Computed values

PBEsol predicts that HfSiO4 [P-3m1] (on the lattice of TiSiO4) has a calculated bandgap of 3.98 eV. In experiments on unstrained HfSiO4 (amorphous), the band gap is 6.0 eV.